Computed values

Within v2-sregTM, monoclinic Mo10Ta (100) in No. 12 (16.8 Å thick) is found to have a DOS near E_F (about ±0.2 eV) of 0.695 states/eV per atom.

Within DFT-PBEsol, rhombohedral CuRu3Ta2Ti2 (11-20) in No. 160 (10.9 Å thick) is found to have a DOS near E_F (about ±0.2 eV) of 0.615 states/eV per atom.